Computed values

At the r2SCAN+rVV10 level, the etch step (*Ge)3GeBr + HCl(g) → (*Ge)2GeBrCl + *GeH (HCl breaking the Ge-Ge back bond) on (111) surface of germanium with one Br atop every top-layer Ge atom (1.25 nm² cell) (remark: this method missed its lab check on barriers) shows an energy barrier from the adsorbed state of 3.31 eV, a saddle-point energy relative to the separated reactants of 3.12 eV, a reverse barrier of 1.36 eV and an overall energy barrier (largest energy rise from any state to any later state) of 3.31 eV.

At the HSE06-D3(BJ)//r2SCAN+rVV10 level, the ligand transfer F* + Zn(CH3)2 → CH3* + ZnF(CH3), which hands CH3 to the added Al atom (originally bonded to 5 F) on AlF3/α-AlF3(01-12) with one AlF3 unit added (1.92 nm² cell) (remark: r2SCAN+rVV10 missed its lab check on barriers) shows an energy barrier from the adsorbed state of 1.36 eV, a saddle-point energy relative to the separated reactants of 0.44 eV and a barrier for the reverse step, starting from the adsorbed products of 1.26 eV.

According to HSE06-D3(BJ)//r2SCAN+rVV10, the reaction O-H* + Si2Cl6 → O-Si(SiCl3)Cl2* + HCl (first ligand exchange; SiCl3 = trichlorosilyl) on AlN(10-10), with one OH on each top Al and one H on each top N (0.93 nm² cell) (remark: r2SCAN+rVV10 missed its lab check on barriers; a barrierless path may exist; a lower path may exist) has an energy barrier measured from the adsorbed state of 0.44 eV, a ΔETS with reactants at infinite separation as reference of -0.38 eV, a reverse barrier from an intermediate of 1.17 eV and a max(Ej − Ei) over all states i and later states j of the reaction path, including the desorbed state of 0.55 eV.

According to r2SCAN+rVV10, the ligand transfer F* + HBr → Br* + HF, which hands Br to a top Si atom (originally bonded to 3 N and 1 F) on β-Si3N4(0001) surface terminated with 6.0 F and 6.0 NH per nm² (1.50 nm² cell) (remark: this method missed its lab check on barriers) has an energy barrier from the adsorbed state of 2.11 eV, a saddle-point energy relative to the separated reactants of 1.86 eV, a barrier for the reverse step, starting from the adsorbed products of 1.41 eV and a largest cumulative energy rise from any state to a later one on the reaction and desorption pathway of 2.11 eV.

According to rev-vdW-DF2//r2SCAN+rVV10, the reaction O-H* + O-Ti(NEt2)3* → (O)2Ti(NEt2)2* + HNEt2 (later ligand exchange; following O-H* + Ti(NEt2)4 → O-Ti(NEt2)3* + HNEt2; the grafted Ti is bonded to one O of the surface) on anatase TiO2(001) ALD starting surface with 4.7 terminal hydroxyls (OH) per nm² (1.28 nm² cell) (remark: r2SCAN+rVV10 missed its lab check on barriers; may be largely strain; the forward barrier counts from a state in which a bond has already changed) has a reaction barrier starting from an intermediate, E_act of 0.23 eV, a reverse barrier from an intermediate of 0.36 eV and a max(Ej − Ei) over all states i and later states j of the reaction path, including the desorbed state of 0.35 eV.

According to HSE06-D3(BJ)//r2SCAN+rVV10, the etch step *ZnF + HF(g) → *ZnF-F + H (on 1 O), where F is shared with Zn and Zn (HF splitting its H-F bond) on fluorinated wurtzite ZnO(10-10) (11.9 F nm⁻²) (at a site with one Zn that starts bonded to O at 1.88, O at 1.93, O at 1.99 and F at 2.05 Å, 1.34 nm² cell) (remark: not checked against measurements; a higher saddle may lie on the way; the saddle covers only a later part of the step; the surface is metastable, as it has a lower form) has an activation energy relative to the start of the reaction path of 0.11 eV, a saddle-point energy relative to the separated-reactant asymptote of -0.69 eV and an overall activation energy (maximum energy increase from any state to any subsequent state) of 0.11 eV.

According to r2SCAN+rVV10, the ligand transfer F* + Al(C2H5)3 → C2H5* + AlF(C2H5)2, which hands C2H5 to a top Al atom (originally bonded to 2 O and 2 F) on fluorinated α-Al2O3(0001) with 10.2×10¹⁴ F/cm² (1.37 nm² cell) (remark: this method missed its lab check on barriers; a higher saddle may lie on the way; the starting site has a lower form) has an energy barrier from the adsorbed state of 0.14 eV, a saddle-point energy relative to the separated reactants of -1.40 eV and a barrier for the reverse step, starting from the adsorbed products of 0.37 eV.

At the RPBE//r2SCAN+rVV10 level, the reaction SiH3(NiPr2) → SiH3* + NiPr2* (dissociative adsorption) on bare InP film surface, (110) orientation (1.47 nm² cell) (remark: r2SCAN+rVV10 missed its lab check on barriers; a lower path may exist) shows an energy barrier measured from the adsorbed state of 1.15 eV, a ΔETS with reactants at infinite separation as reference of 1.87 eV, a reverse barrier of 0.85 eV and an overall activation energy, largest rise from any state to a later one of 1.87 eV.

According to HSE06-D3(BJ)//r2SCAN+rVV10, the etch step (*Si)SiCl3 + *Ge-Cl → *Si-*Ge + SiCl4(g), where the two that stay were already bonded before the step (SiCl4 leaving, with a neighbour's Cl; once the site has reacted with 2 Cl2) on (2×1)-reconstructed Si0.5Ge0.5(100) surface with each dimer atom terminated by one chlorine atom (at the Si that starts bonded to Cl at 2.05, Cl at 2.05, Cl at 2.06 and Si at 2.46 Å, whose 2.46 Å bond breaks, 1.22 nm² cell) (remark: r2SCAN+rVV10 missed its lab check on barriers; includes the strain of a crowded layer; one random arrangement of the alloy) has a ΔE‡ of 0.71 eV.

At the rev-vdW-DF2//r2SCAN+rVV10 level, the reaction N-H* + TiCl4 → N-TiCl3* + HCl (first ligand exchange) on NH-terminated TiN(111) with NH at every N site of the next layer (0.93 nm² cell) (remark: r2SCAN+rVV10 missed its lab check on barriers; a higher saddle may lie on the way; a lower path may exist) shows a forward activation energy, maximum minimum-to-transition-state rise of 1.03 eV, a ΔETS with reactants at infinite separation as reference of 0.14 eV and a barrier of the reverse reaction, largest rise from a local minimum to a saddle point of 0.94 eV.

According to r2SCAN+rVV10, the reaction Hf-O + H2S → Hf-SH + H-O of one molecule with one Hf-O bond in amorphous phase of HfSiO4 (at one 2.02 Å bond picked as typical, with the attacked Hf bonded to 6 O, and the leaving O to 3 Hf at angles of 113° and 147° to the bond) (remark: barely checked against measurements; a learned potential made the glass; other bonds change too; probably about 0.2 eV too low, to judge by coupled cluster on molecules; the search is unsure in glasses with a metal; includes the molecule's move from another atom, where it may react more easily; the attacked bond doesn't fully break) has an ETS − E(lowest state of the molecule beside the bond) of 0.90 eV.

According to HSE06-D3(BJ)//r2SCAN+rVV10, the reaction AsH3(g) + CH3* → AsH2* + CH4(g) (exchange with a surface group; the molecule's H atom bonds to the surface group's C atom, and the rest of the molecule stays on the surface) at a surface Al atom on otherwise clean AlAs(110) surface (a neighbouring As bears H, 1.36 nm² cell) (remark: not checked against measurements) has an energy barrier measured from the adsorbed state of 0.93 eV, a ΔETS with reactants at infinite separation as reference of -0.17 eV and a ΔE‡_rev (adsorbed products) of 1.04 eV.

According to r2SCAN+rVV10, the etch step *InBr2 + Br2(g) → *InBr2-Br + Br (on 1 As), where Br is shared with In (Br2 splitting its Br-Br bond; once the site has reacted with 2 Br2) on unpassivated InAs(110) surface (1.57 nm² cell) (remark: not checked against measurements; a higher saddle may lie on the way; a lower path may exist; the saddle covers only a later part of the step; the saddle may be that of another motion) has an activation energy from the initial state of 0.22 eV and a saddle-point energy relative to the separated reactants of -1.19 eV.

At the r2SCAN+rVV10 level, the reaction O-AlEt(OH)* + H2O → O-Al(OH)2* + C2H6 (co-reactant's ligand exchange; following O-H* + AlEt3 → O-AlEt2* + C2H6 and then O-AlEt2* + H2O → O-AlEt(OH)* + C2H6; the grafted Al is bonded to one O and one OH of the surface) on α-cristobalite SiO2(101) with 4.9 single silanols per nm² (1.63 nm² cell) (remark: this method missed its lab check on barriers) shows a reaction barrier with respect to the adsorbed initial state of 1.30 eV, a saddle-point energy relative to the reactant asymptote of 0.19 eV and a ΔE‡_rev (adsorbed products → TS) of 2.04 eV.

According to ωB97M-V//r2SCAN+rVV10, the reaction OH* + H* → H2O(g) (recombinative desorption) at an adatom and the nearest rest atom (N-H and Ga-OH) on otherwise H-passivated GaN(0001) slab with the 2×2 N-adatom structure (1.05 nm² cell) (remark: r2SCAN+rVV10 missed its lab check on barriers; the saddle may be that of another motion) has a barrier height of 2.72 eV.

At the ωB97M-V//r2SCAN+rVV10 level, the ligand transfer F* + SiCl4 → Cl* + SiFCl3, which hands Cl to the added Zr atom (originally bonded to 6 F; already with 1 Cl in place of as many F) on β-ZrF4(100) with one added ZrF4 unit (1.54 nm² cell) (remark: r2SCAN+rVV10 missed its lab check on barriers) shows an energy barrier from the adsorbed state of 0.79 eV, a saddle-point energy relative to the separated reactants of 0.16 eV, a barrier for the reverse step, starting from the adsorbed products of 0.79 eV and a largest cumulative energy rise from any state to a later one on the reaction and desorption pathway of 0.79 eV.

At the r2SCAN+rVV10 level, the etch step *SbH + HCl(g) → Cl (on 1 Ga) + *SbH-H (HCl splitting its H-Cl bond; once the site has reacted with 1 HCl) on bare GaSb(110) (1.58 nm² cell) (remark: not checked against measurements) shows an activation energy Ea with respect to the adsorbed reactant state of 0.76 eV, a saddle-point energy relative to the separated-reactant asymptote of 0.12 eV and a reverse barrier of 0.61 eV.

According to HSE06-D3(BJ)//r2SCAN+rVV10, the etch step *La + *OH + HF(g) → *La-F + H2O(g) (HF turning OH into H2O; once the site has reacted with 1 HF) on bare hexagonal La2O3(0001) (1.20 nm² cell) (remark: not checked against measurements; a barrierless path may exist; a higher saddle may lie on the way; no saddle was found) has an activation energy relative to the start of the reaction path of 0.81 eV.

At the HSE06-D3(BJ)//r2SCAN+rVV10 level, the reaction N-H* + ZnEt2 → N-ZnEt* + C2H6 (first ligand exchange) on aminated monoclinic HfO2(001), with 3.8 bridging NH2 and 3.8 bridging OH per nm² (1.06 nm² cell) (remark: r2SCAN+rVV10 missed its lab check on barriers) shows a reaction barrier with respect to the adsorbed initial state of 1.48 eV, a saddle-point energy relative to the reactant asymptote of 0.30 eV, a ΔE‡_rev (adsorbed products → TS) of 1.56 eV and an overall barrier Eb (biggest climb from any state to a downstream state, up to and including desorption) of 1.48 eV.

According to r2SCAN+rVV10, the ligand transfer F* + AlCl2(CH3) → Cl* + AlFCl(CH3), which hands Cl to a top Li atom (originally bonded to 5 F) on LiF(100) slab (1.18 nm² cell) (remark: this method missed its lab check on barriers; a higher saddle may lie on the way; a lower path may exist) has an energy barrier from the adsorbed state of 0.97 eV, a saddle-point energy relative to the separated reactants of -0.70 eV, a barrier for the reverse step, starting from the adsorbed products of 0.94 eV and a largest cumulative energy rise from any state to a later one on the reaction and desorption pathway of 1.72 eV.

According to r2SCAN+rVV10, the ligand transfer Cl* + HI → I* + HCl, which hands I to a top Cu atom (originally bonded to 3 Cl) on CuCl(110) slab (1.60 nm² cell) (remark: this method missed its lab check on barriers; a lower path may exist; the whole slab distorted, so it may not be the real surface) has an energy barrier from the adsorbed state of 0.24 eV, a saddle-point energy relative to the separated reactants of -0.23 eV and a barrier for the reverse step, starting from the adsorbed products of 0.06 eV.

According to r2SCAN+rVV10, the reaction TiCl4 → TiCl3* + Cl* (dissociative adsorption) on uncovered Co(0001) surface (0.84 nm² cell) (remark: this method missed its lab check on barriers) has an energy barrier measured from the adsorbed state of 0.19 eV, a ΔETS with reactants at infinite separation as reference of -2.50 eV and a reverse barrier of 0.18 eV.

At the r2SCAN+rVV10 level, the reaction W(CO)5* → W(CO)4* + CO* (further dissociation; following W(CO)6 → W(CO)5* + CO*; the grafted W is bonded to four Pt of the surface) on uncovered Pt(111) surface (1.07 nm² cell) (remark: not checked against measurements; its electronic state is in doubt) shows a barrier height of 0.18 eV and a reverse barrier of 0.13 eV.

According to HSE06-D3(BJ)//r2SCAN+rVV10 with a ωB97M-V cluster correction, the reaction CH3* + H* → CH4(g) (recombinative desorption) at two top atoms that face each other across a trough (Ge-CH3 and Sn-H) on otherwise H-terminated Ge(110) (1.36 nm² cell) (remark: r2SCAN+rVV10 missed its lab check on barriers) has an activation energy from the start of the reaction path of 2.55 eV and a ΔE‡_rev (adsorbed products) of 1.39 eV.